Compound; Space group; Case; Theory; Work function [eV]
PdCoZr4; I422; (310)-oriented surface; r²SCAN; 3.7
Ta3C; R-3m; (10-14)-oriented surface; r²SCAN; 4.4
Rh5Ge3; Pbam; (010)-oriented surface; r²SCAN; 4.6
L21 SnMnCo2; -; (110)-oriented surface; r²SCAN; 4.5
Hf3Si; P4_2/n; (001)-oriented surface; r2SCAN+rVV10; 4.0
Nb2B; I4/mcm; (332)-oriented surface; r²SCAN; 4.2
Cu6ZrSi2; P4/mmm; (113)-oriented surface; RPBE; 4.3
Rh5LaP2; Immm; (121)-oriented surface; r²SCAN; 4.3
Ti2Se; Pnma; (201)-oriented surface; r²SCAN; 3.7
HfTm4N5; I4/m; (001)-oriented surface; r²SCAN; 1.8
Ni2Zr2Si3; Cmcm; (112)-oriented surface, ISPIN = 1; r²SCAN; 4.2
Ti8Al7CuN16; P-1; (312)-oriented surface; r²SCAN; 2.9
DyCoSi2; Cmcm; (111) surface, no spin; r²SCAN; 4.3
GaHfGe; Cmcm; (131)-oriented surface; r²SCAN; 4.0
W3B; Cmcm; (010) surface; r²SCAN; 4.7
PrB12; Fm-3m; (311)-oriented surface; r²SCAN; 4.2
Pt2Ta; Immm; (001)-oriented surface; r²SCAN; 5.2
Ni2YSi; Pnma; (101)-oriented surface, ISPIN = 1; r²SCAN; 2.9
Ni7Ta2; C2/m; (26-1)-oriented surface, ISPIN = 1; r²SCAN; 4.3
Sc5O6; C2/m; (10-1) surface; r²SCAN; 1.8
Al4Au4Sr3; Immm; (110)-oriented surface; r²SCAN; 2.6
Ir3Ru; I4/mmm; (112)-oriented surface; r²SCAN; 5.4
Sr3Zn4Ge4; Immm; (114) surface; r2SCAN+rVV10; 3.6
TaVW; P4/nmm; (210) surface; r²SCAN; 4.2
CrGa2Te4; P-3m1; (0001)-oriented surface; r2SCAN+rVV10; 3.8
GaTi3N2; P63/mmc; (10-12) surface; GGA-PBEsol; 3.5
Zr2Mg; R-3m; (0001)-oriented surface; r2SCAN+rVV10; 3.2
CuHf2Ge4; Cmcm; (131)-oriented surface; r²SCAN; 4.4
Nb2Cr2C3; R-3m; (10-17) surface; r2SCAN+rVV10; 4.0
W2Mo3Si3; Ibam; (110) surface; r²SCAN; 4.8
tetra-auricupride (AuCu); -; (201)-oriented surface; r2SCAN+rVV10; 4.9
NiAs-type SnPt; P6_3/mmc; (21-30)-oriented surface; RPBE; 4.4